First-principles data

With r²SCAN, we obtain for BaAu3Ni2 (P6/mmm) a bulk modulus of 108 GPa.
Calculations on Rb2CuAuI6 (I4/mmm, tetragonal) with PBEsol yield a volume of 37.5 Å³ per atom.
With TM, we obtain for LaMn2Si2C (P4/mmm) (spins alternating (001) planes) (remark: doubtful: it includes the strain energy of another functional's geometry) an energy relative to the ferromagnetic start of -0.17 meV per Mn atom.
Calculations on AgGaSO (Pc, monoclinic) (ordered P1 structure with 50% unlike-atom pairs) with PBEsol (remark: doubtful) yield an extinction coefficient at 589 nm of 0.272.
Calculations on Ti2Ni6B (Fm-3m, cubic) with MACE-MPA-0 (machine-learned potential) yield an energy of formation of -0.39 eV per atom.
Calculations on Cd2Hg3S2Te3 (Cm, monoclinic) with MGGAC yield a mean electron mass of 0.09 electron masses.
With rev-vdW-DF2, we obtain for C10HgMn2O10 (P-1, triclinic) a calculated band gap of 2.99 eV.
Calculations on Mg6AgGa2 (P-62m, hexagonal) with MS1 yield a volume of 19.9 Å³ per atom.